DFT (r2SCAN) gives interstitial Tl in amorphous Al2O3 (q = +1, mean over supercells) (remark: a learned potential made the glass) a Tl Bader charge, initial configuration of migration of 0.72 e, a N↑ − N↓ in the initial state of migration of 0.0 μ_B, a d_min(Tl–X), X = any atom, migration initial state of 2.49 angstrom and a strain energy of the glass in the initial state of migration of 0.68 eV.